DFT results

4H-silicon carbide, V(C)–O(C) center, 4H polytype, charge +1, spin 1/2, on the hexagonal site of C and the quasi-cubic site of C, about Cs symmetry, nucleus: C with 4 Si at 1.86 to 1.90 Å, 1.89 Å from the atom with the most spin, mean of 2 alike by r2SCAN on HSE06 geometries (remark: in a test radical the isotropic part was over 25% off the all-electron value) → ¹³C isotropic hyperfine parameter a_iso 7.94 MHz, ¹³C anisotropic hyperfine parameter b (A∥ = a + 2b) 1.93 MHz